Calculated properties

r2SCAN+rVV10 predicts that C8H13CuN5O7 (P-1) has a per-atom electron population of the occupied Cu(3d) states of 9.2, a normalized first moment of the occupied Cu 3d projected density of states about the VBM of -1.84 eV, a per-atom electron population of the occupied C(2p) states of 2.3, a normalized first moment of the occupied C 2p projected density of states about the VBM of -5.70 eV, a per-atom electron population of the occupied O(2p) states of 4.9 and a normalized first moment of the occupied O 2p projected density of states about the VBM of -3.91 eV.
DFT-r2SCAN predicts that Nd3Ni6Si2 (Im-3m) has a per-atom electron population of the occupied Nd(5d) states of 2.5, a band center ε_5d − E_F of occupied Nd states of -2.52 eV, a per-atom electron population of the occupied Ni(3d) states of 8.9, a band center ε_3d − E_F of occupied Ni states of -2.05 eV, a per-atom electron population of the occupied Si(3p) states of 3.1 and a band center ε_3p − E_F of occupied Si states of -3.47 eV.
r2SCAN+U gives La2MnGaO6 (P21/c, #14) a per-atom electron population of the occupied Ga(4s) states of 0.5, a normalized first moment of the occupied Ga 4s projected density of states about the VBM of -7.30 eV, a per-atom electron population of the occupied Ga(4p) states of 0.7, a normalized first moment of the occupied Ga 4p projected density of states about the VBM of -5.14 eV, a per-atom electron population of the occupied O(2p) states of 4.9 and a normalized first moment of the occupied O 2p projected density of states about the VBM of -3.46 eV.
r2SCAN+U predicts that CuTcF7 (C2/c, #15) has a per-atom electron population of the occupied Cu(3d) states of 9.1, a normalized first moment of the occupied Cu 3d projected density of states about the VBM of -3.54 eV, a per-atom electron population of the occupied Tc(4d) states of 4.2, a normalized first moment of the occupied Tc 4d projected density of states about the VBM of -4.60 eV, a per-atom electron population of the occupied F(2p) states of 5.5 and a normalized first moment of the occupied F 2p projected density of states about the VBM of -4.08 eV.